HSE06 run on BiNiPaO6 [P312] finished: size of the largest magnetic moment inside any nickel atomic sphere = 1.72 Bohr magnetons
r²SCAN run on HfCo2Cu [P4/mmm] finished: calculated bandgap energy = 0.00 eV
r²SCAN run on Sc4PTe2S [P2/m] finished: reflectivity (450 nm) = 27 %, reflectivity (550 nm) = 32 %, reflectivity (633 nm) = 40 %, reflectivity (650 nm) = 40 %
r²SCAN run on ScMgRuPt [F-43m], Mössbauer signal from 99Ru nuclei finished: Ru isomer shift relative to Ru metal = -0.43 mm/s, Ru quadrupole coupling constant = 0.00 mm/s
r²SCAN+rVV10 run on Mg2Al2Te5 [P-3m1] finished: average volume per atom = 29.9 Å³ per atom
r²SCAN run on SrAg2InGe [Imm2] (remark: metallic, and in good metals electrons carry most of the heat) finished: ratio of bulk modulus to shear modulus = 2.36, longitudinal sound velocity = 3.66 km s⁻¹, transverse wave speed c_T = 1.91 km s⁻¹, average sound speed v_avg = 2.13 km s⁻¹, T_Debye = 222 K, κ_ph,min = 0.51 W/m·K
r²SCAN run on PbCd(CO3)2 [R-3] finished: mean atoms-in-molecules (AIM) basin volume for Pb = 21.7 Å^3, mean atoms-in-molecules (AIM) basin volume for Cd = 14.3 Å^3, mean atoms-in-molecules (AIM) basin volume for C = 3.4 Å^3, mean atoms-in-molecules (AIM) basin volume for O = 14.6 Å^3
r²SCAN+SOC run on C12H20Cl2N2O2Pd [P2_1] finished: r2SCAN E_g w/ SOC = 2.49 eV